Computed values

compound & space group & system & theory & remark & result \\
\hline
Ag$_2$ZnSiS$_4$ & Pc & uniaxial [001] strain of -3%, laterally clamped & r2SCAN meta-GGA & - & lowest optical-branch frequency at the BZ center (negative for an imaginary mode) 31.66 1/cm \\
LiAgAl$_2$Se$_4$ & I$\bar{4}$2m & - & AM05 & doubtful & directionally averaged hole effective mass (harmonic mean) 0.913 m₀ \\
BaPtBiO6 & P312 & +1% uniaxial strain along [11-20], other dimensions held & r2SCAN meta-GGA & - & lowest optical-branch frequency at the BZ center (negative for an imaginary mode) 86.61 1/cm \\
ZrTiPd & P4/nmm & biaxial ε$_∥$ = +0.8%, (001) plane & r2SCAN meta-GGA & - & lattice parameter a 3.220 Å; unit-cell edge length c 10.44 Å; density 7.528 g/cm³; average nearest-neighbor distance 2.791 Å; distance from zirconium to the closest atom in its first coordination shell 2.916 Å; maximum distance from Zr to its first-shell neighbors 3.325 Å \\
beta-Ge3N4 & P63/m & - & HSE06 hybrid DFT & - & theoretical E$_g$ 3.8 eV \\
BaCu$_2$O$_2$ & I4$_1$/amd & - & HSE06 hybrid DFT & - & theoretical direct gap E$_g$,dir 2.605 eV \\
Ge$_3$Si$_5$ & P$\bar{4}$3m & - & r2SCAN meta-GGA & - & average volume per atom 21 Å^3/atom \\
SrCaRh$_4$Sn$_4$ & Cmmm & - & r2SCAN meta-GGA & - & density 7.597 g/cm³; average nearest-neighbor distance 2.763 Å; lattice parameter a 6.236 Å; unit-cell parameter b 11.41 Å; unit-cell edge length c 6.232 Å; average bond length from Sr to its 16 closest atoms 3.532 Å \\
CaCo$_2$O$_6$ & P$\bar{3}$1m & uniaxial [11$\bar{2}$0] strain of +1.5% & HSE06 hybrid DFT & doubtful: the cells may be in different spin or electronic states, so their differences needn't come from the stated change & N(E) within ~0.2 eV of E$_F$ 0.106 states/eV per atom; highest spin magnetic moment among all atomic sites 0.913 μ_B; E(ε) − E(0) -0.208 meV per atom; uniaxial stress σ (positive in tension) 2.481 GPa \\
W$_2$MoC$_2$Si & Cm & - & rev-vdW-DF2 & - & average volume per atom 12 Å^3/atom \\
HfMnIrRh & F$\bar{4}$3m & - & DFT (PBEsol) & - & net magnetization 1.2 Bohr magnetons per atom \\
Cd$_2$HgS$_2$Te & Imm2 & biaxial ε$_∥$ = +3%, (010) plane & r2SCAN meta-GGA & without LO-TO splitting & highest-frequency Γ mode without LO–TO splitting 257 1/cm \\
InGa$_2$BAs$_3$P & Cm & - & HSE06 hybrid DFT & - & average electron effective mass 0.12 m₀ \\
Rb$_2$Li$_2$ThO$_4$ & C2/m & biaxial ε$_∥$ = +2.25%, (010) plane & DFT (PBEsol) & - & average volume per atom 16 Å^3/atom \\
SrMgSSe & R3m & - & DFT (PBEsol) & - & static dielectric constant κ 14 \\
MgIn2SiO6 & R-3 & - & r2SCAN+D3(BJ) & - & average volume per atom 10 Å^3/atom \\